DFT (LDA) predicts that substitutional Hf on the Sr site (Hf_{Sr}) (14-fold site) in Al6Sr5 (P-6m2) (1 in 20) (remark: doubtful: it includes the strain energy of another functional's geometry) has a substitutional energy of 0.67 eV.